| formula | space group | system | method | surface formation energy [J/m^2] |
|---|---|---|---|---|
| K3LiGe4 | Pnma | (111) surface | DFT (r2SCAN) | 0.32 |